Simulation summary

KMg4Sb3 in P4/mmm, Ca substituting for Mg, 1 in 16 / hybrid DFT (HSE06) / calculated maximum gap around the Fermi energy: 1.282 eV / calculated energy gap between occupied and unoccupied states: 1.282 eV